Crystal	Symmetry	measured	Functional	Remark	Result
BaMnF4	Cmc21	-	PBE0, Reuss's bound, as under hydrostatic pressure	-	bulk elastic modulus 54 GPa
beryllonite (NaBePO4)	P21/c	refractive index = 1.558 (beryllonite, at 589 nm, single listed index), size of the birefringence = 0.009 (beryllonite, single crystal, at 589 nm)	HSE06+D3	of the electrons alone, at long wavelengths	index of refraction (n) 1.55; Δn 0.0103
NaCl-type SrS	-	smallest direct gap = 4.83 eV (NaCl type, single crystal, 2 K, direct gap at X point)	r2SCAN0	-	computed E_g (direct) 4.95 eV
pyrite-type PtSb2	Pa-3	C11 = 260 GPa (pyrite, single crystal, 298 K, ultrasonic pulse-echo), C12 = 68 GPa (pyrite, single crystal, 298 K, ultrasonic pulse-echo)	B3LYP	-	isotropic shear modulus 61.5 GPa; isotropic Young's modulus 152 GPa; Poisson coefficient ν in the isotropic approximation 0.238; C11 212 GPa; C12 39.0 GPa; C13 39.0 GPa